Calculated properties

aluminum sulfide [R3̄c] was studied in GW (G₀W₀@r²SCAN), where its calculated energy band gap equals 3.9 eV. Experimentally, Al2S3 (α, P61) has a band gap of 4.1 eV (300 K). SrSbO₃ [P2₁/c] was studied in HSE06, where its calculated energy band gap equals 2.1 eV.